DFT results

Within r2SCAN+rVV10//rev-vdW-DF2, the bond scission of adsorbed HCOOH that gives COOH* and H* on molybdenum (111) (remark: the same calculation in rev-vdW-DF2 missed its lab check) is found to have a reaction barrier measured from the adsorbed reactant of 0.37 eV and a transition-state level on the energy profile, with the gas-phase reactant as zero of -1.60 eV. The reaction O-H* + Zr(NMe2)4 → O-Zr(NMe2)3* + HNMe2 (Zr(NMe2)4 = tetrakis(dimethylamido)zirconium) at a full inhibitor layer of (dimethylamino)trimethylsilane (bound by SiMe3(NMe2) + H* → SiC3H9* + C2H7N; 2.8 per nm²) on amorphous SiO2 with 4.1 OH per nm² (1.45 nm² cell) was studied in optB88-vdW//r2SCAN+rVV10 (remark: not checked against measurements; one patch of a glass that a learned potential made; the slab has a lower form), where its energy of the transition state with respect to the separated reactants equals 0.54 eV, its transition-state energy relative to the adsorbed state equals 1.55 eV, its final-state energy with products adsorbed, relative to reactants at infinite separation equals -0.19 eV and its energy of the separated products relative to the separated reactants equals 0.12 eV. Within ωB97M-V/SMD//B3LYP-D4 with 12 explicit outer waters plus a DLPNO-CCSD(T) correction found without them, the aqueous equilibrium [InCl4(H2O)2]⁻ + Cl⁻ ⇌ [InCl5(H2O)]²⁻ + H2O (remark: the same calculation in ωB97M-V/SMD missed its lab check; the method's mean absolute error on like measurements is 2.3 log units) is found to have a log stability constant (log₁₀ K) at 25 °C of -5.4. An In atom (bonded to 5 O at 2.10 to 2.23 Å) in amorphous In-Ga-Zn-O (In:Ga:Zn = 2:1:1) (melt-quench model no. 1, without defects) was studied in LAK on r2SCAN geometries (remark: such values missed their lab check, which had only other elements; a learned potential made the glass; the sign means little, as η is near 1), where its C_Q(¹¹⁵In) equals 43 MHz. Within DFT (r2SCAN), a Zn atom (neighbours O at 1.96, 1.96, 2.04 and 2.10 Å; H at 1.73 Å; nearest metal Zn at 2.85 Å; 1.73 Å from the defect) at interstitial H (charge 0; as H on metal; nearest metals Zn at 1.7 Å, Zn at 2.1 Å, Zn at 2.8 Å, Zn at 3.0 Å and Zn at 3.1 Å) in amorphous In-Zn mixed oxide with a molar In-to-Zn ratio of 1:3 (remark: a learned potential made the glass; the structure isn't a minimum in HSE06; this form is never the stable one in HSE06) is found to have a s contribution to the local spin moment in the PAW sphere of -0.007 electrons, a p-electron spin moment of the atom within its PAW sphere of 0.017 electrons and a local d spin magnetization in the PAW sphere of 0.082 electrons. Within DD-r2SCAN, the As–C complex (As$_{Si}$–C$_{i}$) in Si (silicon) (N↑ − N↓ equivalent to 1 μB at q = 0 and 0 μB at q = -1) (remark: it has rearranged away from the named sites) is found to have a mass-weighted displacement ΔQ between charge states 0 and -1 of 0.86 amu^½ Å and a largest atomic displacement between the 0 and -1 charge states of 0.05 angstrom. Within hybrid DFT (HSE06), the Sn–Zn complex (Sn$_{Ga}$–Zn$_{Ga}$) in InGaZnO$_4$ (IGZO) in P2/m, No. 10 (cation-ordered structure, lowest-energy configuration for each charge state) (remark: not checked against measurements) is found to have a trap level E$_t$ − E$_v$ (+/0) of 0.22 eV, a linear pressure coefficient of ε(+1/0) − E$_{VBM}$ of -21 meV/GPa and a linear pressure coefficient of E$_{CBM}$ − ε(+1/0) of 44 meV/GPa. Within r2SCAN+rVV10, HF on clean Ru(0001) (molecular adsorption, coverage 0.99 nm⁻²) (remark: this method missed its lab check) is found to have a ΔE$_{ads}$ (negative means binding) of -0.32 eV. Within hybrid DFT (HSE06), Ti at an interstitial site (Ti$_{i}$) in 4H-silicon carbide in P6$_3$mc, No. 186 (N↑ − N↓ equivalent to 0 μB at q = +4 and 1 μB at q = +3) (remark: an unsure charge correction; such barriers missed their lab check, and real ones can be far lower) is found to have a classical h⁺ capture barrier (CCD curve crossing, q$_{initial}$ = +3) of 0.04 eV and a hole capture barrier from Marcus theory (initial charge state +3) of 0.04 eV. Within r2SCAN+rVV10, an otherwise bare AlN(10$\bar{1}$0) slab with adsorbed methanol (molecular adsorption, coverage 1.08 nm⁻²) (remark: at best metastable, as a reacted form is lower in r2SCAN+rVV10) is found to have a surface deformation energy of 0.11 eV, an E(adsorbate in adsorbed geometry) − E(relaxed free adsorbate) of 0.07 eV, an interaction energy between the deformed adsorbate and the deformed surface of -1.81 eV, an adsorption energy contribution from nonlocal vdW correlation of -0.18 eV, a zero-point vibrational energy difference upon adsorption of 0.07 eV and a highest harmonic wavenumber of the adsorbate of 3627 cm⁻¹. Within r2SCAN with a full core hole, an O atom (neighbours In at 2.09 Å (which has 6 O), In at 2.14 Å (6 O), In at 2.15 Å (5 O), Zn at 2.15 Å (5 O)) in amorphous In-Ga-Zn-O (In:Ga:Zn = 2:2:1) (melt-quench model no. 2, without defects, 1 eV smearing, energy calibration from the experimental ZnO peak position) (remark: such values missed their lab check; a learned potential made the glass) is found to have an oxygen K-edge XAS onset (0.25 Mb cross-section threshold) of 531.87 eV, an intensity-weighted mean energy of the O K-edge absorption (528–548 eV) of 538.22 eV, a photon energy of the 1st of 2 absorption maxima at the oxygen K edge of 533.6 eV and a position of the 2nd of 2 oxygen K-edge absorption peaks of 539.4 eV. a free-standing (11-20) film of 11 cation layers cut from wurtzite (P63mc) GaN (bare) was studied in r2SCAN on r2SCAN+rVV10 geometries (remark: not checked against measurements), where its specific surface energy (mean of both faces) equals 2.0 J m-2, its relative energy (bulk P63mc wurtzite taken as zero) equals 318.8 meV per cation and its absolute difference in E$_{vac}$ between the top and bottom surfaces equals 0.00 eV. an O vacancy in amorphous In-Ga oxide (In:Ga = 3:1) (180-atom sample no. 5, Fermi level at the conduction band minimum, against ½O2) was studied in HISS (remark: a learned potential made the glass; not checked against measurements; corrected for the glass's own relaxation), where its formation plus migration energy for long-range diffusion, from the lowest-energy site, charge state +2 equals 3.68 eV. a freestanding ($\bar{1}$11)-oriented monoclinic ZrO$_2$ (P21/c) thin film with a thickness of 6 cation layers (bare, doped with 1 Al for Zr and 1 interstitial H per 44 Å² cell, dopants in the outermost cation layer) was studied in r2SCAN on r2SCAN+rVV10 geometries (remark: not checked against measurements), where its Al solution energy with α-Al2O3 and H$_2$O as reactants and monoclinic ZrO$_2$ as product equals -0.105 eV per Al and its change in vacuum-level discontinuity on dopant incorporation (surface near the dopants minus remote surface) equals -0.21 eV. one nickel atom on an unsupported 1H-WS$_2$ monolayer with two neighbouring columns of sulfur removed was studied in RPBE on r2SCAN+rVV10 geometries (remark: the same calculation in r2SCAN+rVV10 missed its lab check), where its E$_{bind}$ at the most favourable binding site, free-atom reference, positive when bound equals 3.55 eV, its E$_{TS}$ (through-sheet penetration, free atom = 0) equals -1.26 eV, its energy at the most stable site relative to an adatom on the pristine sheet equals -1.18 eV and its energy of the penetration transition state referenced to the adatom on the pristine sheet equals 1.11 eV. Within ωB97M-V//ωB97X-D3(BJ), the gas-phase dissociation Ti(NH2)2(NMe2)2⁻ → Ti(NH2)2(NMe2) + NMe2⁻ (remark: not checked against measurements) is found to have a reaction energy for dissociation at 0 K of 3.06 eV. Within LAK on r2SCAN geometries, carbon-doped SiGe (F-43m) with a dopant concentration of 3.7×10²⁰ atoms/cm³ (1.56% of the silicon replaced) (ordered alloy, periodic dopants in charge state q = 0, undoped lattice parameters from r2SCAN, w/o SOC) (remark: not checked against measurements) is found to have an energy of the L valley above the CBM (undoped) of 0.451 eV and a L-valley energy shift with respect to the CB edge due to doping of -0.010 eV. A Si antisite on the Rh site (Si$_{Rh}$) in Rh$_2$Si in Pnma, No. 62 (Wyckoff 4c site of Rh, shortest interatomic distance 2.47 Å (to Si)) was studied in RPBE + dilute-defect thermodynamics (remark: not checked against measurements), where its effective energy of formation of the defect at low temperature, stoichiometric crystal equals 2.56 eV. atomic Al adsorbed on Al-terminated Al3Ta(110) was studied in rev-vdW-DF2, where its q$_{Bader}$(ads) equals 0.01 e, its ΔΦ$_{ads}$ at an area of 1.4 nm² per adsorbate equals 0.08 eV and its highest harmonic vibrational frequency of the adsorbate equals 202 cm⁻¹. Within scalar-relativistic r2SCAN, the isolated neutral Ne–Ir diatomic system (lowest electronic state found, relative to the separated-atom limit) (remark: not checked against measurements) is found to have a pair interaction energy at an interatomic distance of 0.6 Å of 619.1 eV, a pair interaction energy at an interatomic distance of 0.7 Å of 354.5 eV and a pair interaction energy at an interatomic distance of 0.8 Å of 213.9 eV. Within transition-state theory on r2SCAN+rVV10, the reaction O-H* + HfCl4 → O-HfCl3* + HCl at a full inhibitor layer of acetic acid (bound by AcOH + OH* → C2H3O2* + H2O; 5.4 per nm²), less one molecule per cell, on amorphous Al2O3 with 7.2 OH per nm² (1.11 nm² cell, gas at 10 Pa) (remark: not checked against measurements; one patch of a glass that a learned potential made; the reference layer relaxed to a lower form; the slab has a lower form; with estimated vibrations) is found to have an Arrhenius activation energy of the surface reaction starting from the adsorbed state at 250 °C of 1.93 eV, a lg(A/s⁻¹) for the forward reaction of the adsorbed reactant, T = 250 °C of 13.1, a log10[k(250 °C)/s⁻¹] for the adsorbed precursor state reacting of -5.5 and a lg of the reactive collision probability at the surface at 250 °C of -6.8. MoO(NH$_2$)Cl$_3$*-to-MoO(HCl)(NH)Cl$_2$* conversion on Mo/N-terminated beta-Mo$_2$N(001) was studied in optB88-vdW//rev-vdW-DF2 (remark: the same calculation in rev-vdW-DF2 missed its lab check; only an estimate, as no saddle converged), where its reaction barrier measured from the adsorbed reactant equals 1.51 eV. Within r2SCAN+rVV10, one Pt atom on suspended single-layer 1H-WSe$_2$ with a pair of neighbouring V_Se in the upper face (adsorbed from below) is found to have a q$_{Bader}$(Pt) of -0.15 e, a Pt magnetic moment (Hirshfeld) of 0.00 Bohr magnetons, a total magnetic moment of 0 Bohr magnetons, a d$_{min}$(Pt–Se) of 2.38 angstrom and a d$_{min}$(Pt–W) of 2.75 angstrom. Within ωB97M-V//ωB97X-D3(BJ), GeF$_2$Br$_2$⁺ → GeFBr$_2$⁺ + F (gas phase) (remark: not checked against measurements) is found to have a reaction energy for dissociation at 0 K of 2.45 eV. pyrite-type gold diantimonide (r2SCAN-optimized geometry) was studied in PBEsol + Boltzmann transport with a constant mean free path (remark: the same calculation in r2SCAN missed its lab check), where its ordinary Hall effect (OHE) coefficient at 295 K (weak field, negative for electrons) equals -1.07 ×10⁻¹⁰ m³/C. Within DFT (r2SCAN), a-In-Zn-O (In:Zn = 1:5) containing an H_i defect (realization no. 4 of the 150-atom cell) (remark: a learned potential made the glass; not checked against measurements; the RPA puts such levels lower in energy) is found to have a level depth E$_C$ − ε(+1/-1) with each charge at its own most stable site (charge -1 limited to the hydride form) of -1.06 eV. Within HSE06 on r2SCAN geometries, F-43m 3C-SiC with Ga impurities filling 3.7% of the C sites (N_Ga = 1.8×10²¹ cm⁻³) (neutral dopants in a periodic supercell, undoped r2SCAN lattice parameters, without SOC) (remark: not checked against measurements; the valence band edge is ill-defined) is found to have a calculated mean energy of the majority-spin Ga p level in the gap (above the valence band edge) of 1.19 eV, a calculated bottom of the majority-spin Ga p level in the gap (above the valence band edge) of 1.00 eV, a calculated top of the majority-spin Ga p level in the gap (above the valence band edge) of 1.46 eV, an occupancy f of the majority-spin gap level with Ga p character of 100 % and a share on Ga of the majority-spin Ga p level in the gap of 30 %. Within ωB97X-D3(BJ), gaseous NiBr2 (name: nickel dibromide) is found to have a Hirshfeld charge on Ni of 0.35 e, a Hirshfeld atomic charge of each Br of -0.17 e, a Ni Hirshfeld spin population of 1.63 and a per-atom Br Hirshfeld spin population of 0.19. H migration by the interstitial mechanism in NiSi in Pnma was studied in PBEsol on rescaled r2SCAN geometries (remark: not checked against measurements), where its diffusion barrier along [010] without ZPE correction equals 0.36 eV and its E$_m$ along [010] (incl. r2SCAN ZPE) equals 0.37 eV. Within r2SCAN+rVV10, a self-supporting (101)-cut sheet of orthorhombic HfO$_2$ (polar space group Pmn2_1, No. 31) made up of 5 layers of cations (Miller indices based on a 3.4 × 5.1 × 3.8 Å unit cell, unpassivated, surfaces named according to the polarization before relaxation) (remark: not checked against measurements; the film left that phase as it relaxed, and what it became depends on the search) is found to have a mean QTAIM charge of the cations in cation plane 1 from the surface at the positive end of the polarization of 2.59 e, a mean QTAIM charge of the cations in cation plane 2 from the surface at the positive end of the polarization of 2.65 e, a mean QTAIM charge of the cations in cation plane 3 from the surface at the positive end of the polarization of 2.65 e, a mean QTAIM charge of the cations in cation plane 4 from the surface at the positive end of the polarization of 2.64 e and a mean QTAIM charge of the cations in cation plane 5 from the surface at the positive end of the polarization of 2.58 e. Within RPBE at r2SCAN's lattice, Li on the In site (Li$_{In}$) in bixbyite indium oxide (charge -2, C2 symmetry, atom: the defect's Li, with 6 O as neighbours) is found to have an ω$_E$ (stiffest axis, all other atoms clamped) of 330 cm⁻¹. MeSH adsorbed on β-Si3N4(0001) with 6.0 F and 6.0 NH per nm² (molecular adsorption, coverage 0.67 nm⁻²) was studied in RPBE-D3//r2SCAN+rVV10 (remark: not checked against measurements), where its ΔE$_{ads}$ (negative means binding) equals -0.41 eV.